compound & case & functional & remark & result \\
\hline
In-Ga-Zn oxide (amorphous, 1:3:6 metal atomic ratio) & O atom (bonded to 1 Ga and 2 Zn at 1.83 to 1.95 Å), defect-free, quenched sample 3 & HSE06 on r2SCAN geometries & such values missed their lab check; a learned potential made the glass & ¹⁷O quadrupole coupling constant (C_Q) 4.79 MHz \\
a-InGaZnO$_{4}$ (cooling rate 270 K/ps) & O atom (bonded to 1 In and 2 Ga; 1.62 Å from the defect) at interstitial H (charge -1; as a hydroxyl; nearest metals Zn at 2.5 Å, Ga at 2.6 Å, Zn at 2.6 Å, Ga at 2.8 Å and In at 2.8 Å) & HSE06 on r2SCAN geometries & such values missed their lab check; a learned potential made the glass; it may ionize in a larger cell; metals trap two of the electrons, and in HSE06 such forms are almost never as stable as charge +1 & ¹⁷O quadrupole coupling constant (C_Q) 3.85 MHz \\
In-Ga-Zn oxide (amorphous, 1:2:1 metal atomic ratio) & O atom (bonded to 2 In, 1 Ga and 1 Zn; 3.85 Å from the defect) at interstitial H (charge -1; as a hydroxyl; nearest metals Ga at 2.4 Å, In at 2.5 Å, Ga at 2.8 Å, Ga at 2.9 Å and In at 3.0 Å) & LAK on r2SCAN geometries & such values missed their lab check; a learned potential made the glass; it may ionize in a larger cell; metals trap two of the electrons, and in HSE06 such forms are almost never as stable as charge +1; includes a lasting rearrangement of the glass & ¹⁷O quadrupole coupling constant (C_Q) -1.91 MHz \\
In-Ga-Zn oxide (amorphous, 4:1:1 metal atomic ratio) & O atom (bonded to 2 In, 1 Ga and 1 Zn; 3.52 Å from the defect) at interstitial H (charge -1; as a hydroxyl; nearest metals In at 2.6 Å, In at 2.6 Å, Zn at 2.7 Å, In at 2.8 Å and In at 2.8 Å) & LAK on r2SCAN geometries & such values missed their lab check; a learned potential made the glass; metals trap two of the electrons, and in HSE06 such forms are almost never as stable as charge +1 & ¹⁷O quadrupole coupling constant (C_Q) 2.31 MHz \\
In-Ga-Zn oxide (amorphous, 2:2:1 metal atomic ratio) & O atom (bonded to 2 In and 1 Ga at 1.79 to 2.12 Å), defect-free, quenched sample 4 & HSE06 on r2SCAN geometries & such values missed their lab check; a learned potential made the glass & ¹⁷O quadrupole coupling constant (C_Q) 5.93 MHz \\
In-Ga-Zn oxide (amorphous, 2:1:1 metal atomic ratio) & O atom (bonded to 3 In and 1 Zn; 2.77 Å from the defect) at interstitial H (charge +1; as a hydroxyl; nearest metals In at 2.6 Å, In at 2.8 Å, In at 2.8 Å, In at 3.0 Å and Ga at 3.1 Å) & r²SCAN & such values missed their lab check; a learned potential made the glass & ¹⁷O quadrupole coupling constant (C_Q) 3.82 MHz; electric field gradient asymmetry parameter 0.32 \\
In-Ga-Zn oxide (amorphous, 3:2:1 metal atomic ratio) & O atom (bonded to 3 In; 3.19 Å from the defect) at an O vacancy (charge 0; the missing O was bonded to 2 In, 1 Ga and 1 Zn; nearest metals Zn at 1.7 Å, Ga at 1.7 Å, In at 2.6 Å, In at 3.0 Å and In at 3.7 Å) & LAK on r2SCAN geometries & such values missed their lab check; a learned potential made the glass & ¹⁷O quadrupole coupling constant (C_Q) 4.92 MHz \\
In-Ga-Zn oxide (amorphous, 5:1:6 metal atomic ratio) & O atom (bonded to 2 In, 1 Ga and 1 Zn; 3.27 Å from the defect) at an O vacancy holding two H (charge +2; as one H on metal and a hydroxyl; the missing O was bonded to 2 In and 1 Ga; nearest metals Ga at 1.7 Å, In at 2.1 Å, Zn at 3.2 Å, In at 3.3 Å and Zn at 3.4 Å) & LAK on r2SCAN geometries & such values missed their lab check; a learned potential made the glass & ¹⁷O quadrupole coupling constant (C_Q) 3.51 MHz \\